Task: estimate the r²SCAN+rVV10 result for cubic Li2PtAs(331) (F-43m).
Answer: specific surface energy 0.8 J/m²

Task: estimate the VASP (PBEsol) result for GaAs doped with Cd to 2×10¹³ cm⁻³ at a strain of +0.315% (remark: the next with an even envelope).
Answer: energy splitting to the next level 10.4 meV

Task: estimate the DFT-r2SCAN result for the (112) surface of ThNi2Sn2 (P4/nmm).
Answer: r2SCAN-calculated energy of nondissociative adsorption of CH4 -0.16 eV

Task: estimate the G0W0@r²SCAN result for cubic ZnAl2S4 (Fd-3m) (start: r²SCAN).
Answer: min. Eg^dir (G0W0, r2SCAN start) 4.00 eV and r2SCAN-based G0W0 direct–fundamental gap difference 0.03 eV

Q: What does r²SCAN+rVV10 give for the (001) surface of CsPt2Sb2 (I4/mmm) (another cut) (remark: perhaps lowered by a distortion)?
A: The specific surface energy is 0.5 J/m².

Q: What does DFT-r2SCAN give for rhombohedral LaAlH6 (R-3m)?
A: The formation energy is -0.4 eV/atom.

Task: estimate the ΔSCF with PBEsol result for Ce-activated {Ca10Lu1Y1}[Al3Sc3Mg2](Si12)O48.
Answer: Eem 2.349 eV

Q: What does DFT-HSE06 give for monoclinic PbAlF5 (P2/c)?
A: The computed smallest valence-to-conduction band separation at the same k-point is 7.03 eV.